Calculations on monoclinic C3H9ClPb [#11] (at 4 GPa) with HSE06+D3 yield a computed energy band gap of 5.30 eV.

Calculations on orthorhombic Zn4MgS3Se2 [#44] with RS-DDH yield a computed energy band gap of 3.20 eV.

With DD-RSH-CAM, we obtain for orthorhombic C26H18N4Ni [#36] (at 6 GPa) a computed energy band gap of 2.29 eV.

Calculations on trigonal magnesium cadmium zinc sulfide MgCdZn4S6 [#156] with RS-DDH yield a computed energy band gap of 3.10 eV.

Calculations on trigonal manganese rhenium oxide MnRe2O8 [#164] ((0001) in-plane biaxial strain of +1%) with OFR2 (remark: not the ground state) yield a computed energy band gap of 1.57 eV.

Calculations on trigonal AgCsGeF6 [#149] with HSE yield a computed energy band gap of 5.12 eV.

Calculations on tetragonal iron thallium germanide Fe6TlGe [#123] with WC yield a computed energy band gap of 0.00 eV.

With GGA-PBEsol, we obtain for tetragonal intermetallic YCd2Ga2 [#139] a computed energy band gap of 0.00 eV.

Calculations on rhombohedral intermetallic Ta2W3 [#166] (-4.5% strain applied along the [0001] axis) with GGA-PBEsol yield a computed energy band gap of 0.00 eV.

With HSE, we obtain for Mg3Y4Co2 [P2/m] (+0.75% uniaxial strain along [100]) a computed energy band gap of 0.00 eV.

With DFT-LDA, we obtain for ZnNbVO6 [Cm] (+1% uniaxial strain along [100]) a computed energy band gap of 2.45 eV.

When unstrained MgTe (phase not stated) is measured, the band gap is 3.49 eV. With MN12-L, we obtain for NiAs-type MgTe [P63/mmc] (-1% uniaxial strain along [11-20]) a computed energy band gap of 1.83 eV.